RPBE gives Sn₃Ge₃P₅N₃ [No. 174] a mean density of states in a window of roughly ±0.4 eV centred on E_F of 0.232 states/eV per atom.

PBE+SOC predicts that MoZr₂SnS₈ [No. 156] has a mean density of states in a window of roughly ±0.4 eV centred on E_F of 0.253 states/eV per atom.

LDA gives Mn₃MoO₈ [No. 10] (biaxially strained by +2% in the (001) plane) (remark: doubtful) a mean density of states in a window of roughly ±0.4 eV centred on E_F of 0.379 states/eV per atom and a spin polarization near E_F of 4.52 %.

AM05 predicts that Ta2NbAsO10 [Pm] has a mean density of states in a window of roughly ±0.4 eV centred on E_F of 0.065 states/eV per atom.